First-principles data

According to HSE06 hybrid DFT, barium magnesium telluride (BaMg3Te4) (P4/mmm, No. 123) has a computed energy gap of 0.72 eV.
At the optB88-vdW level, Ga4PAsSb2 (R3m, No. 160) (at p = 3 GPa) shows a computed energy gap of 0.00 eV.
According to DD-r2SCANH, cesium rubidium rhodium fluoride (Cs2RbRhF6) (R-3, No. 148) (sheared by +1.5% between the [11-20] and [0001] axes) has a computed energy gap of 8.05 eV.
At the mTASK level, Mg2OS (Pmmn, No. 59) (at p = 4 GPa) shows a computed energy gap of 5.45 eV.
At the LDA (VWN) level, LiNbO3-type ZnSnO3 (R3c, No. 161) shows a computed energy gap of 1.33 eV. In the lab, ZnSnO3 (R3c) shows a band gap of 3.4 eV.
According to DFT (PBEsol), Hf3BN2 (Immm, No. 71) (-2.25% (001) biaxial strain, out-of-plane dimension fixed) has a computed energy gap of 0.00 eV.
According to HSE06 hybrid DFT, In3BN2SbP (Cm) has a computed energy gap of 0.00 eV.
At the HSE06 hybrid DFT level, BaSiF6 (R-3m, No. 166) (+3% axial strain in the [0001] direction) shows a computed energy gap of 9.86 eV.